Calculated properties

| Crystal | Space group | System | Theory | Remark | Result |
|---|---|---|---|---|---|
| indium zinc oxide (amorphous, 1 In per 2 Zn) | - | In atom (neighbours O at 2.08, 2.12, 2.14 and 2.18 Å; H at 1.87 Å; nearest metal In at 3.10 Å; 1.87 Å from the defect) at an O vacancy holding two H (charge +2; as one H on metal and a hydroxyl; the missing O was bonded to 2 In and 2 Zn; nearest metals In at 2.1 Å, Zn at 2.1 Å, Zn at 2.4 Å, In at 2.8 Å and Zn at 3.0 Å) | LAK ΔSCF on r²SCAN geometries | not checked against measurements; a learned potential made the glass; without the cell's charged background, about 0.2 eV higher per unit of positive charge | core-level In 3d binding-energy shift (relative to its element's mean in the defect-free film) -0.04 eV |
| amorphous phase of In-Ga-Zn-O with 1:4:1 cation stoichiometry | - | O atom (neighbours Ga at 1.85 Å (which has 4 O), Ga at 1.90 Å (5 O), In at 2.12 Å (6 O); 3.77 Å from the defect) at an O vacancy (charge +2; the missing O was bonded to 2 Ga and 1 Zn; nearest metals Zn at 2.0 Å, Ga at 2.4 Å, Ga at 3.0 Å, Zn at 3.5 Å and In at 3.6 Å), spectrum broadened by 1 eV, photon energies calibrated using the experimental ZnO peak | r²SCAN with half a core hole | such values missed their lab check; a learned potential made the glass | onset of the O K-edge absorption (where the cross-section reaches 0.25 Mb) 532.16 eV; centroid of the O K-edge absorption (over 528 to 548 eV) 539.52 eV; peak energy of the O K-edge absorption (1st of 3 peaks) 534.1 eV; peak energy of the O K-edge absorption (2nd of 3 peaks) 537.7 eV; peak energy of the O K-edge absorption (3rd of 3 peaks) 540.4 eV |
| silanol-terminated SiO<sub>2</sub> (α-cristobalite, (101) face) with 4.9 single ≡Si–OH sites per nm² | - | surface O atom (bonded to Si, and to Hf of the adsorbate; 0.3 Å below the adsorbate-free surface's top heavy atom) beside the adsorbed product of the step O-Hf(NEtMe)3* + H2S → O-Hf(NEtMe)2(SH)* + HNEtMe (earlier: Hf(NEtMe)4 binds at O-H and loses NEtMe as HNEtMe), areal coverage of 0.61 per square nanometer | r²SCAN ΔSCF on r²SCAN+rVV10 geometries | its lab check passed, but had no case like this; the product may have lower forms | core-level O 1s binding energy (from the vacuum level of the adsorbate-free surface, calibrated to one measured line) 536.38 eV; core-level O 1s binding-energy shift (relative to the substrate's own line) -1.60 eV; initial-state part of the O 1s shift (relative to the substrate's own line) -0.90 eV; final-state (screening) part of the O 1s shift (relative to the substrate's own line) -0.70 eV |
| hydroxylated monoclinic HfO2(-111), with 2.3 terminal OH and 2.3 bridging OH per nm² | - | C atom (bonded to 3 H and N) of intact adsorbed MeNH2, coverage 0.76 per nm² | PBEsol ΔSCF on r²SCAN+rVV10 geometries | its lab check passed, but had no case like this | core-level C 1s binding energy (from the vacuum level of the adsorbate-free surface, calibrated to one measured line) 291.15 eV |
| otherwise Cl-passivated Si(001)-(2 × 1) surface | - | reaction B(CH3)3(g) → B(CH3)2* + CH3* (dissociative adsorption) at the two atoms of one dimer (bare Si and bare Si), lateral cell size 2.36 nm² | transition-state theory on r²SCAN+rVV10 | this method missed its lab check on barriers | log10 of the rate constant of crossing the barrier in s⁻¹ (from the adsorbed state, 800 °C) 10.2; log10 of the rate constant of crossing the barrier in s⁻¹ (from the adsorbed state, 1000 °C) 10.3 |
| H interstitial close to the Si(001)/SiO<sub>2</sub> interface | - | depth 0.5 Å in Si (interface 1), bonded to 2 Si in charge state +1 and to 1 Si in charge state -1 | r²SCAN | one site in one model; its depth differs with its charge; the same calculation in HSE06 missed its lab check | effective correlation energy U (charge 0) 0.16 eV |
| wurtzite GaN | P63mc | F on N's site next to Fe on Ga's site, charge +2, spin 5/2, about Cs symmetry, nucleus: Ga with 4 N at 1.93 to 1.97 Å, 3.1 Å from the atom with the most spin, mean of 2 alike | r²SCAN on HSE06 geometries | the isotropic part lacks core polarization; in a test radical the isotropic part was over 25% off the all-electron value | isotropic ⁶⁹Ga hyperfine coupling a 4.93 MHz; axial ⁶⁹Ga hyperfine coupling b (A∥ = a + 2b) 1.27 MHz |
| an extra Rh atom in amorphous Ga2O3 | - | charge -1, Fermi level at mid-gap, mean over cells' lowest sites | HSE06 on r²SCAN geometries | not checked against measurements; a learned potential made the glass; charge or spin leaves the guest in some cells; an electronic state is unsure | solution energy (against a free Rh atom) -0.65 eV |